## PdKCsH4 in I-4m2
HSE06 results
theoretical widest gap in the density of states around EF: 3.607 eV
theoretical HOMO-LUMO gap: 3.607 eV

## AgRbS3 in C2/c
HSE06 results
smallest interatomic separation: 2.082 angstrom

## CuSr2AsO in P21/m
r2SCAN+rVV10 results
atomic volume: 20.9 Å³/atom

## CoCdOS, (100) film, about 11 Å thick (on the ordered crystal's own axes), with Zn for the outermost Cd
PBEsol results
remark: doubtful: the cells may differ in a second way, such as a distortion that only some of them made, so their differences needn't come from the stated change
magnetization M: 0.50 μ_B/atom

## ZnMg2Si, (010) film, about 8 Å thick (on the ordered crystal's own axes), with Al for the outermost Mg
AM05 results
work function Φ: 3.98 eV

## Pt4Rh in I4/m
SOGGA results
theoretical band gap: 0.00 eV

## Fe4NbTi in F-43m, Cu substitutional on Fe, 1 in 16
mBEEF results
remark: doubtful: it includes the strain energy of another functional's geometry
substitution energy: 0.52 eV

## AlIrW6 in Pm-3, Hg substitutional on Al, 1 in 4
SCAN results
remark: doubtful: it includes the strain energy of another functional's geometry
substitution energy: 3.02 eV

## Lu2YFr3S6 in C2/m
r2SCAN results
theoretical band gap: 2.45 eV

## NbSe2 in P63/mmc, Ge substitutional on Se (site 2 of 2), 1 in 32
rVV10 results
density of states within about 0.4 eV of the Fermi energy: 0.664 states/eV per atom

## (0 1 0) FeMnGe surface in Pmmn, 3.8 Å film
r2SCAN results
surface energy: 1.63 J m⁻²

## InSb, Li substitutional on In, 1 in 16
r2SCAN results
a: 6.523 angstrom
mean distance between the dopant and its 4 nearest neighbours: 2.690 angstrom
change in cell volume per atom: -1.546 %

## Sr4PSe2 in Cmcm, As substitutional on P, 1 in 6
r2SCAN+SOC results
density of states within about 0.4 eV of the Fermi energy: 0.413 states/eV per atom

## (1 0 1) Rh2KP2 surface in I4/mmm, 11.1 Å film
r2SCAN results
avg. NN distance rNN: 2.503 angstrom
film thickness measured between the outermost atomic centers: 10.24 angstrom
smallest interatomic separation: 2.244 angstrom

## (11-20) MoV2CrN4 surface in P3m1, 5.5 Å film
PBEsol results
avg. NN distance rNN: 1.937 angstrom
film thickness measured between the outermost atomic centers: 4.032 angstrom
smallest interatomic separation: 1.887 angstrom

## In3GaSe4 in Cm
r2SCAN+D3(BJ) results
direction-averaged hole mass mh (harmonic mean): 0.246 m_0